At the HSE06@PBE level, the (110) surface of chalcopyrite MgSiN2 (I-42d) (8.1 Å film) shows an electron affinity (EA) of 2.41 eV.